Computed values

Q: What does HSE06 hybrid DFT give for TlNaCdSnS4 in I-4, #82?
A: The ΔE_f is -0.71 eV/atom.